Computed values

At the r2SCAN on r2SCAN+rVV10 geometries level, an Al atom (bonded to H and 2 C, and to N of the surface) of intact adsorbed AlHMe2 on β-Si3N4(0001) with 6.0 NH2 and 6.0 NH per nm² (coverage 0.67 per nm²) shows a Bader effective charge of aluminum in the ground state of 2.29 e, a Bader charge on Al in the core-hole state, including the charge of the hole of 2.34 e and a Bader electrons gained by the adsorbate upon core-hole creation (overestimates the charge transfer) of 0.20.